Calculated properties

Ir2ZrSn (P63/mmc), 119Sn Mössbauer spectrum by DFT (r2SCAN) → chemical isomer shift of tin relative to SnO$_{2}$ or CaSnO$_{3}$ 1.37 mm/s, Sn Mössbauer ΔE$_{Q}$ -1.13 mm/s, V$_{zz}$(Sn) 13.6 ×10²¹ V/m², (V$_{xx}$ − V$_{yy}$)/V$_{zz}$ at the Sn site 0.00
WNi14Ga (P4/mmm) by DFT (r2SCAN) → formation energy per atom -0.05 eV/atom
Rb2PbCuF6 (I4/m) by DFT (r2SCAN) → ab-plane hole mass 4.2 m_0, c-axis hole effective mass 0.81 m_0
orthorhombic Cu$_{2}$SnO$_{3}$ (Imm2, no. 44) by DFT (r2SCAN) → calculated density 6.27 g cm⁻³
triclinic K$_{2}$Co$_{2}$PaO$_{6}$ (P1, no. 1) by hybrid DFT (HSE06) → theoretical band gap 2.29 eV
monoclinic Sc$_{3}$MnSi$_{3}$ (C2/m, no. 12) by DFT (r2SCAN) → total magnetic moment per atom 0.00 μB per atom
monoclinic Ra$_{2}$Cu$_{2}$PuSe$_{5}$ (C2/m, no. 12) by r2SCAN+rVV10 → electron effective mass m* 4.60 m_0
USe₂I₂ (P-1, no. 2) by r2SCAN+rVV10 → average volume per atom 35.5 Å³ per atom
tetragonal K$_{2}$TlAlO$_{4}$ (I$\bar{4}$, no. 82) by DFT (r2SCAN) → V$_{zz}$(Tl) 16.9 ×10²¹ V/m², (V$_{xx}$ − V$_{yy}$)/V$_{zz}$ at the Tl site 0.00, V$_{zz}$(Al) 1.42 ×10²¹ V/m², (V$_{xx}$ − V$_{yy}$)/V$_{zz}$ at the Al site 0.00, abs(C$_{Q}$) for Al 5.05 MHz, maximum aluminum nuclear quadrupole resonance (NQR) frequency 1.51 MHz
CoC2N4H2 (Pnnm) by DFT (r2SCAN) → bulk modulus B 35 GPa
triclinic C$_{16}$H$_{20}$Br$_{6}$N$_{6}$O$_{2}$Re (P$\bar{1}$, no. 2) by r2SCAN+rVV10 shifted to the HSE06 gap → refractive index in the long-wavelength limit 1.87, high-frequency relative permittivity 3.48, 589 nm refractive index 1.93, birefringence Δn at long wavelengths 0.240, refractive-index anisotropy at 589 nm 0.270, Abbe number V$_{d}$ 17
monoclinic Sr$_{3}$Pd$_{4}$Al$_{2}$ (C2/m, no. 12) by DFT (r2SCAN) (remark: metallic, and in good metals electrons carry most of the heat) → Pugh ratio (K/G) 2.49, longitudinal sound velocity 3.97 km/s, sound velocity v$_{T}$ (shear mode) 2.03 km/s, average speed of sound 2.28 km/s, Debye temperature θ$_{D}$ 236 K, minimum lattice thermal conductivity 0.54 W m⁻¹ K⁻¹
NpVI6 (P-31m) by hybrid DFT (HSE06) → theoretical band gap 1.74 eV
tetragonal Tl$_{3}$MnCl$_{7}$ (P4/mbm, no. 127) by r2SCAN+U+rVV10 → width of the fully spin-polarized energy window below the VBM 0.03 eV, conduction band edge splitting ΔE$_{c}$ between spin channels 1.73 eV
monoclinic C$_{4}$H$_{6}$CdO$_{2}$S$_{4}$ (C2/c, no. 15) by r2SCAN+rVV10 shifted to the HSE06 gap → refractive index along the b axis at 589 nm 1.99, refractive index at 589 nm nearly parallel to a* 2.03, principal index of refraction at λ = 589 nm with vibration direction 9° from c 2.21
Co5Ni4Ir (P1) by DFT (r2SCAN) → minimum Ni–Ni interatomic distance 2.44 Å, minimum Co–Co interatomic distance 2.45 Å, minimum Co–Ni interatomic distance 2.46 Å, minimum Co–Ir interatomic distance 2.50 Å
Fe2Co5Si (Pbam) by DFT (r2SCAN) → resistivity–mean free path product along the worst axis 16.0 ×10⁻¹⁶ Ω m², spin polarization of the current 73 %
cubic RhPdZnGa (F$\bar{4}$3m, no. 216) by DFT (r2SCAN) (remark: elastically unstable) → elastic stiffness C11 164 GPa, elastic stiffness C12 199 GPa, elastic stiffness C44 90.5 GPa
orthorhombic Sr$_{2}$Pd$_{4}$Bi$_{3}$ (Cmce, no. 64) by DFT (r2SCAN) → Drude plasma frequency 3.02 eV, √⟨v_F²⟩ 5.07 ×10⁵ m/s, electrical resistivity times electron MFP 29.7 ×10⁻¹⁶ Ω m², minimum plasma energy ħω_p 2.97 eV, maximum plasma frequency 3.05 eV, product of bulk resistivity and mean free path (ρ$_{0λ}$) along the optimal axis 27.9 ×10⁻¹⁶ Ω m²
triclinic MgW$_{4}$O$_{12}$ (P1, no. 1) by r2SCAN+U → electron effective mass m* 1.30 m_0
BaSrAuO3 (C2/m) by DFT (r2SCAN) → abs(C$_{Q}$) for Sr 42.9 MHz, maximum strontium nuclear quadrupole resonance (NQR) frequency 7.16 MHz
trigonal Zn$_{5}$Te$_{4}$Se (P3m1, no. 156) by r2SCAN+rVV10 → electron effective mass m* 0.23 m_0
monoclinic NaSr$_{2}$NpO$_{6}$ (P2$_{1}$/c, no. 14) by DFT (r2SCAN) → V$_{zz}$(Na) -0.30 ×10²¹ V/m², (V$_{xx}$ − V$_{yy}$)/V$_{zz}$ at the Na site 0.45, abs(C$_{Q}$) for Na 0.760 MHz, maximum sodium nuclear quadrupole resonance (NQR) frequency 0.393 MHz, V$_{zz}$(Sr) -4.83 ×10²¹ V/m², (V$_{xx}$ − V$_{yy}$)/V$_{zz}$ at the Sr site 0.57
trigonal TaVCSe$_{2}$ (P3m1, no. 156) by r2SCAN+rVV10 → average volume per atom 16.1 Å³ per atom
TiNi2Zn (Fm-3m) by DFT (r2SCAN) → CIELAB lightness 79, a* -6, CIELAB b* (+ yellow, − blue) 6, metric chroma C*$_{ab}$ 9
triclinic In$_{2}$CrSnBr$_{6}$ (P$\bar{1}$, no. 2) by r2SCAN+U+rVV10 → formation energy per atom -0.79 eV/atom
KNaHfTe3 (C2/m) by r2SCAN+rVV10 → formation energy per atom -1.14 eV/atom
Ni6Sn2B (Fm-3m) by DFT (r2SCAN) → ε″ (interband, 0.5 eV) 13, ε″ (interband, 0.75 eV) 14, ε″ (interband, 1 eV) 20, ε″ (interband, 1.25 eV) 22, ε″ (interband, 1.5 eV) 22, ε″ (interband, 2 eV) 12
triclinic CsIn$_{2}$MoF$_{8}$ (P$\bar{1}$, no. 2) by hybrid DFT (HSE06) → max. abs. magnetic moment per Mo atom (within atomic spheres) 1.75 Bohr magnetons
triclinic C$_{4}$H$_{9}$NO$_{2}$S (P$\bar{1}$, no. 2) by r2SCAN+rVV10 → distance to the convex hull 102 meV per atom, cohesive energy E$_{c}$ 4.27 eV/atom, calculated density 1.57 g cm⁻³
rhombohedral AcInTe$_{2}$ (R$\bar{3}$m, no. 166) by r2SCAN+rVV10 → distance to the convex hull 95 meV per atom, cohesive energy E$_{c}$ 4.09 eV/atom, calculated density 6.34 g cm⁻³, ΔH$_{f}$ (incl. SOC) -1.207 eV/atom
orthorhombic Sr$_{3}$Mg$_{3}$Ga$_{8}$ (Immm, no. 71) by DFT (r2SCAN) (remark: metallic, and in good metals electrons carry most of the heat) → Pugh ratio (K/G) 1.33, longitudinal sound velocity 4.56 km/s, sound velocity v$_{T}$ (shear mode) 2.79 km/s, average speed of sound 3.08 km/s, Debye temperature θ$_{D}$ 327 K, minimum lattice thermal conductivity 0.72 W m⁻¹ K⁻¹